r2SCAN+rVV10 run on bismuth adatom on iridium (111) finished: closest Ir separation at the diffusion saddle point (lowest-barrier hop) = 2.64 angstrom, height above the topmost atom of the clean surface at the saddle point of the lowest-barrier hop = 2.24 angstrom, Bader charge at the saddle point for the most favorable hop = 0.60 e, abs(μ_spin) on the adatom (Hirshfeld, easiest-hop saddle) = 0.00 Bohr magnetons